DFT results

Task: estimate the PET-OMat-S (machine-learned potential) result for monoclinic AlCu$_3$Pt$_4$ in C2/m, No. 12.
Answer: Hill-averaged shear modulus G$_H$ 61.93 GPa, Young's modulus (Voigt–Reuss–Hill average) 167.5 GPa, stiffness matrix element C11 266.9 GPa, stiffness matrix element C12 139.8 GPa, stiffness matrix element C13 172.2 GPa and stiffness matrix element C33 207.8 GPa

Task: estimate the DFT-LDA result for the orthorhombic NScTi (010) surface in Pnma, No. 62 (9.4-Å-thick slab).
Answer: N(E) within ~0.2 eV of E$_F$ 0.889 states/eV per atom

Q: What does MACE-MPA-0 (machine-learned potential) give for rhombohedral La$_2$PSr in R3m, No. 160?
A: The ΔH$_f$ is -0.7 eV atom⁻¹.

Q: What does r2SCAN meta-GGA give for monoclinic As$_4$Ca$_3$Pd$_2$ in C2/m, No. 12?
A: The a is 10.94 angstrom, the unit-cell parameter b is 4.388 angstrom and the lattice parameter c is 8.259 angstrom.